crystal, symmetry, system, functional, remark, result
rutile TiO2, P42/mnm, "Ti-site Hg (Hg_Ti), charge -1, spin 1/2, about Ci symmetry, nucleus: O with 3 Ti at 1.93 to 1.99 Å, 4.59 Å from the atom with the most spin, mean of 4 alike", PBEsol on HSE06 geometries, this charge is never the stable one, isotropic hyperfine interaction with the oxygen-17 nucleus -1.49 MHz; uniaxial hyperfine constant b of the oxygen-17 nucleus (A∥ = a + 2b) -2.90 MHz; electric quadrupole interaction constant eQV_zz/h of O-17 1.01 MHz; N↑ − N↓ in the atom's Voronoi cell 0.018 electrons
BBr3 + CH3SH → BBr2SCH3 + HBr (gas-phase protonolysis), -, -, ωB97X-D3(BJ), -, "ΔS‡ (298 K, 1 bar, singlet path, vs. separated reactants) -160.8 J/(mol K); ZPE contribution to ΔH‡ relative to the separated reactants on the singlet surface -4.6 kJ mol⁻¹"
the product complex of the gas-phase ligand exchange Rh(hfac)(CO)2 + SiH2Cl2 → RhCl(CO)2 + SiH2ClOC(CF3)(CHC(CF3)(O)), -, singlet; hfac: hexafluoroacetylacetonate, PBE0-D3(BJ)//ωB97X-D3(BJ), not checked against measurements, ΔH_298 with respect to the isolated reactants 5.2 kJ mol⁻¹
vitreous Si2N2O, -, "reaction Si-O + H2S → Si-SH + H-O of one molecule with one Si-O bond, for one 1.63 Å Si–O bond selected for low transition-state energy, attacked Si coordinated by 3 O and 1 N, leaving O by 2 Si, Si–O–Si angle 122°", r²SCAN on r²SCAN+rVV10 geometries, not checked against measurements; a learned potential made the glass, relative energy ΔE of the reactant complex (free gas + empty glass = 0) 0.48 eV
zinc in place of an tungsten atom in amorphous W36Si14N50, -, average over sites, r2SCAN, a learned potential made the glass, Bader charge of Zn 0.72 e; V_B(Zn) 11.6 Å^3; m_Zn 0 μB; minimum interatomic distance to Zn 2.03 Å
amorphous In-Ga-Zn-O (In:Ga:Zn = 3:2:1), -, nearest metal to an H on metal at an O vacancy holding two H (charge 0), LAK ΔSCF on r²SCAN geometries, not checked against measurements; a learned potential made the glass; some sites include a lasting rearrangement of the glass, "avg. ΔBE(Ga 2p) (9 Ga sites, vs. mean Ga BE of the defect-free film) -0.02 eV; ΔE_B(Ga 2p) relative to the Ga average in the defect-free film (minimum of 9 Ga sites) -0.18 eV; highest Ga 2p core-level shift among 9 Ga sites, relative to the mean Ga 2p binding energy of the defect-free film 0.23 eV; site-to-site variation (1σ) in the Ga 2p core-level shift across the 9 sites where the atom in question is Ga 0.13 eV"
amorphous SiOₓ with x = 1.5 (modelled as Si44O66), -, "reaction Si-O + H2 → Si-H + H-O of one molecule with one Si-O bond, at one 1.65 Å bond picked for a low product, with the attacked Si bonded to 2 O and 2 Si, and the leaving O to 2 Si at an angle of 153° to the bond", r²SCAN+rVV10, the glass is a bond-switching model, zero-point vibrational energy correction for the pre-reactive complex with respect to the separated molecule and glass 0.10 eV; ZPE(TS) − ZPE(free gas) − ZPE(empty glass) 0.10 eV; ZPE correction to ΔE_rxn (relative to the separated gas molecule and glass) 0.23 eV
"GaN(0001), with OH on three in four of the top Ga atoms and H2O on the rest", -, "band of the torsion of OH bonded to Ga (mixed with the Ga-O stretch of OH bonded to Ga; the highest in wavenumber of 4 such; one mode per cell), 1.0 nm² cell", PBEsol, not checked against measurements; the slab has an unscreened polarization field; another conformer than in r2SCAN+rVV10, "integrated IR absorption intensity per cell, polarised along the surface normal 0.0 km/mol"
zircon-type HfSiO4, -, "complex formed by H at an interstitial site and Hf-site La (H_i–La_Hf), charge +2, spin 1, about C1 symmetry, nucleus: La with 8 O at 2.33 to 2.47 Å and 1 H at 2.65 Å, part of the defect, 4.78 Å from the atom with the most spin", HSE06, the defect's images may have set the spin's place; the isotropic part lacks core polarization, isotropic part of the ¹³⁹La hyperfine tensor 17.7 MHz; ¹³⁹La dipolar hyperfine term A_dip (A∥ = A_iso + 2A_dip) -3.26 MHz
wurtzite AlN, -, "Al-site Ir (Ir_Al), N↑ − N↓ equivalent to 2 μB at q = -2 and 1 μB at q = -3, higher-lying local minimum at q = -3", r2SCAN, "such barriers missed their lab check, and real ones can be far lower", "ΔE_b for electron capture, q = -2 (classical, from potential energy curves along the configuration coordinate) 0.06 eV; nonradiative electron capture barrier in the Marcus approximation, charge state -2 before capture 0.06 eV"
MgO, Fm-3m, "Mg-site Ag (Ag_Mg), charge +1, spin 1, about Oh symmetry, nucleus: Mg with 6 O at 2.08 to 2.13 Å, 3.01 Å from the atom with the most spin, mean of 12 alike", HSE06, -, N↑ − N↓ in the atom's Voronoi cell -0.004 electrons; N_p↑ − N_p↓ in the atom's PAW sphere -0.001 electrons
amorphous In-Ga-Zn-O (In:Ga:Zn = 10:1:1), -, "O atom (bonded to 2 In, 1 Ga and 1 Zn; to 3 In and 1 Ga without the defect; 2.18 Å from the defect) at an O vacancy (charge 0; the missing O was bonded to 2 Ga and 1 Zn; nearest metals Ga at 1.5 Å, Ga at 1.7 Å, Zn at 2.1 Å, Ga at 3.2 Å and In at 3.5 Å)", r2SCAN, such values missed their lab check; a learned potential made the glass; it may ionize in a larger cell, C_Q(¹⁷O) 2.86 MHz; EFG asymmetry parameter η 0.68